1. orthorhombic ZrRhAs (space group Pnma), (210) surface plane: PET-MAD (on structures that it relaxed, not DFT) MLIP activation barrier E_a for N2 dissociation from the gas phase at MLIP-optimized geometries 2.09 eV, ΔE‡(N2* dissociation, MLIP//MLIP) 2.67 eV
2. orthorhombic NbRuAs (space group Pnma), (210) surface plane: PET-MAD, on structures that it relaxed and DFT didn't (remark: on (210), nearest to Nb and Ru) MLIP activation barrier E_a for N2 dissociation from the gas phase at MLIP-optimized geometries 0.86 eV, ΔE‡(N2* dissociation, MLIP//MLIP) 1.58 eV, transition-state energy for N2 dissociation (MLIP energies and geometries) 0.86 eV
3. Rh6SiAsP (space group I4mm), (001) surface: PET-MAD, on structures that it relaxed and DFT didn't (remark: on the second side of (001), nearest to Rh) MLIP activation barrier E_a for N2 dissociation from the gas phase at MLIP-optimized geometries 2.60 eV, ΔE‡(N2* dissociation, MLIP//MLIP) 3.33 eV, transition-state energy for N2 dissociation (MLIP energies and geometries) 2.60 eV, MLIP energy of adjacent coadsorbed N2 fragments (MLIP-relaxed structures) 2.15 eV
4. LaRu2SiN (space group Cmcm), (112) surface: PET-MAD, on structures that it relaxed and DFT didn't (remark: on (112), nearest to Ru and Si) MLIP activation barrier E_a for N2 dissociation from the gas phase at MLIP-optimized geometries 0.73 eV, ΔE‡(N2* dissociation, MLIP//MLIP) 1.71 eV, transition-state energy for N2 dissociation (MLIP energies and geometries) 0.73 eV, MLIP energy of adjacent coadsorbed N2 fragments (MLIP-relaxed structures) -1.07 eV
5. hexagonal CaTc3Rh3P4 (space group P-6m2), (20-21) surface plane: PET-MAD (on structures that it relaxed, not DFT) MLIP activation barrier E_a for N2 dissociation from the gas phase at MLIP-optimized geometries 0.47 eV, ΔE‡(N2* dissociation, MLIP//MLIP) 1.87 eV
6. orthorhombic Th3Ir3Sn2Ge (space group Amm2), (011) surface plane: PET-MAD, on structures that it relaxed and DFT didn't (remark: on the ThIrSn side of (011), nearest to Ir and Th) MLIP activation barrier E_a for N2 dissociation from the gas phase at MLIP-optimized geometries 0.42 eV, ΔE‡(N2* dissociation, MLIP//MLIP) 0.74 eV, transition-state energy for N2 dissociation (MLIP energies and geometries) 0.42 eV, MLIP energy of adjacent coadsorbed N2 fragments (MLIP-relaxed structures) -1.53 eV
7. hexagonal ZrMoP (space group P-62m), (11-21) surface plane: PET-MAD (on structures that it relaxed, not DFT) MLIP activation barrier E_a for N2 dissociation from the gas phase at MLIP-optimized geometries 0.00 eV, ΔE‡(N2* dissociation, MLIP//MLIP) 0.78 eV
8. Ni3OsIr2Pt2 (space group P4/mmm), (104) surface: PET-MAD, on structures that it relaxed and DFT didn't (remark: on (104), nearest to Ni) MLIP activation barrier E_a for N2 dissociation from the gas phase at MLIP-optimized geometries 1.57 eV, ΔE‡(N2* dissociation, MLIP//MLIP) 2.09 eV, transition-state energy for N2 dissociation (MLIP energies and geometries) 1.57 eV
9. hexagonal YAgPb (space group P-62m), (11-21) surface plane: PET-MAD, on structures that it relaxed and DFT didn't (remark: on the YPb side of (11−21), nearest to Pb and Y) MLIP activation barrier E_a for N2 dissociation from the gas phase at MLIP-optimized geometries 0.67 eV
10. rhombohedral La3Ni7B2 (space group R-3m), (0001) surface plane: PET-MAD (on structures that it relaxed, not DFT) MLIP activation barrier E_a for N2 dissociation from the gas phase at MLIP-optimized geometries 0.00 eV, ΔE‡(N2* dissociation, MLIP//MLIP) 1.12 eV
11. hexagonal Mo4TcP5 (space group P-6m2), (10-13) surface plane: PET-MAD (on structures that it relaxed, not DFT) MLIP activation barrier E_a for N2 dissociation from the gas phase at MLIP-optimized geometries 0.70 eV, ΔE‡(N2* dissociation, MLIP//MLIP) 2.01 eV
12. CaPtSi (space group I41md), (112) surface: PET-MAD (on structures that it relaxed, not DFT) MLIP activation barrier E_a for N2 dissociation from the gas phase at MLIP-optimized geometries 1.70 eV, ΔE‡(N2* dissociation, MLIP//MLIP) 1.89 eV
13. hexagonal LaPdIn (space group P-62m), (11-21) surface plane: PET-MAD, on structures that it relaxed and DFT didn't (remark: on the LaPd side of (11−21), nearest to Pd) MLIP activation barrier E_a for N2 dissociation from the gas phase at MLIP-optimized geometries 0.36 eV, ΔE‡(N2* dissociation, MLIP//MLIP) 0.91 eV, transition-state energy for N2 dissociation (MLIP energies and geometries) 0.36 eV, MLIP energy of adjacent coadsorbed N2 fragments (MLIP-relaxed structures) -1.00 eV
14. monoclinic Nb2TcRhAs2 (space group P2_1/m), (10-1) surface plane: PET-MAD, on structures that it relaxed and DFT didn't (remark: on (10−1), nearest to Nb) MLIP activation barrier E_a for N2 dissociation from the gas phase at MLIP-optimized geometries 0.58 eV, ΔE‡(N2* dissociation, MLIP//MLIP) 1.53 eV, transition-state energy for N2 dissociation (MLIP energies and geometries) 0.58 eV, MLIP energy of adjacent coadsorbed N2 fragments (MLIP-relaxed structures) -0.87 eV
15. orthorhombic KSrRu4P4 (space group Cmmm), (001) surface plane: PET-MAD (on structures that it relaxed, not DFT) MLIP activation barrier E_a for N2 dissociation from the gas phase at MLIP-optimized geometries 1.03 eV, ΔE‡(N2* dissociation, MLIP//MLIP) 1.75 eV
16. ThNi5 (space group P6/mmm), (10-10) surface: PET-MAD (on structures that it relaxed, not DFT) MLIP activation barrier E_a for N2 dissociation from the gas phase at MLIP-optimized geometries 0.32 eV, ΔE‡(N2* dissociation, MLIP//MLIP) 1.59 eV